First-principles data

According to r2SCAN, Ga3Pt4TaY2 (P-4m2) has a net magnetization of 0.06 μB/atom. According to r2SCAN, LaCo2P2 (P4/nmm) has a net magnetization of 0.17 μB/atom. In experiments on LaCo2P2 (tetragonal, I4/mmm), the saturation moment per atom is 0.156 μB (magnetic measurement). At the r2SCAN level, O12P3Zr2 (R-3c) shows a net magnetization of 0.06 μB/atom. At the r²SCAN+U level, Br8InNpTl2 (P2/m) shows a net magnetization of 0.33 μB/atom. According to r2SCAN, CrNi15Sn4 (P4/mmm) has a net magnetization of 0.08 μB/atom. At the r2SCAN level, InRh2V (P4/mmm) shows a net magnetization of 0.00 μB/atom. According to r2SCAN, L21 AlCo2Zr has a net magnetization of 0.00 μB/atom. Measurements on it find a saturation moment per atom of 0.152 μB (at 4.2 or 5 K). At the r2SCAN level, CoNi2Ir (P2/m) shows a net magnetization of 0.96 μB/atom. At the r²SCAN+U level, Ca2Mn(AsO4)2·2H2O (P-1) shows a net magnetization of 0.00 μB/atom. According to r²SCAN+rVV10, AgCaSe4U (Imma) has a net magnetization of 0.00 μB/atom. According to r2SCAN, EuNaPd2Sn4 (Amm2) has a net magnetization of 0.88 μB/atom. According to r2SCAN, Ca2LaGaN (P4/mmm) has a net magnetization of 0.00 μB/atom.